Crystal; Case; Functional; Remark; Vertical electron affinity [eV]
gaseous Co(CF3)(CO)3; name: tricarbonyl(trifluoromethyl)cobalt; B2GP-PLYP-D3(BJ)//ωB97X-D3(BJ); "not checked against measurements; a ground state's spin is unsure; spin-contaminated"; 1.21